Calculated properties

When BrCsI2Pb (space group No. 123) is calculated with PBEsol, the theoretical band gap is 1.2 eV.
We ran LDA on GeSi2Ti2Zr (space group No. 65) (at a pressure of 10 GPa) and found that its density of states within about 0.2 eV of the Fermi level is 0.520 states/eV per atom.